Computed values

IrInCaO6 in P-31c / r2SCAN meta-GGA / site moments (Ir): 0.76 μB / site moments (O): 0.12 μB
VFeIr6 in P4/mmm / r2SCAN meta-GGA / sizes of spin moments (with spin-orbit coupling, Fe): 3.28 μB
La9B3C6Br5 in Pmmn / r2SCAN meta-GGA / band centre from the Fermi level (filled shells, C 2p): -3.49 eV / electrons per atom (filled shells, Br 4p): 5.3 / band centre from the Fermi level (filled shells, Br 4p): -5.92 eV
WMoNi2 in Pm / r2SCAN meta-GGA / field gradient Vzz (W): -7.66 ×10²¹ V/m² / field gradient's asymmetry (W): 0.65 / field gradient Vzz (Mo): 5.56 ×10²¹ V/m² / field gradient's asymmetry (Mo): 0.89 / quadrupole coupling size (Mo): 2.96 MHz / highest NQR line (Mo): 0.797 MHz
CeTl2KCl6 in P21/c / r2SCAN+U / magnetisation: 0.035 T
CuIr3Y2Si4 in P-4m2 / r2SCAN meta-GGA / shear modulus: 51.9 GPa / Young's modulus: 141 GPa / Poisson ratio: 0.36 / density: 9.36 g/cm³ / hydrostatic bulk modulus: 171 GPa / universal anisotropy index: 0.76
AcNa2IO6 in P21/c / r2SCAN shifted to the HSE06 gap / onset of direct absorption at 1 per μm: 4.99 eV / computed onset above band gap: 0.49 eV / onset of direct absorption at 10 per μm: 5.79 eV / direct absorption at 589 nm: 0.00 per μm / efficiency of an ideal solar cell 0.5 μm thick by direct absorption: 0.0 %
Nb3ScMg2N6 in C2/m / r2SCAN meta-GGA / nearest neighbours (Nb–N): 2.13 Å / nearest neighbours (Mg–N): 2.19 Å / nearest neighbours (Sc–N): 2.21 Å
K3Sm2AcTe6 in C2/m / r2SCAN+rVV10 shifted to the HSE06 gap / refractive index at 589 nm (perpendicular to the ab plane): 2.55 / refractive index at 589 nm (along b): 2.81 / refractive index at 589 nm (along a): 2.82
GaAg2Ba in R-3m / r2SCAN meta-GGA / states at the Fermi level per eV per atom of its element (Ba 5d): 0.62 / states at the Fermi level per eV per atom of its element (Ag 4d): 0.075 / states at the Fermi level per eV per atom of its element (Ga 4s): 0.047 / states at the Fermi level per eV per atom of its element (Ga 4p): 0.94
Au2Cu2Ge in C2/m / r2SCAN meta-GGA / absorption of a small sphere in water (400 to 700 nm): 17 μm²/μm³ / absorption of a small sphere in water (700 to 1350 nm): 3.8 μm²/μm³
Sc6C2AsSe3 in C2/m / r2SCAN meta-GGA / electrons per atom (filled shells, As 4p): 4.1 / band centre from the Fermi level (filled shells, As 4p): -3.16 eV / electrons per atom (filled shells, Se 4p): 4.8 / band centre from the Fermi level (filled shells, Se 4p): -4.20 eV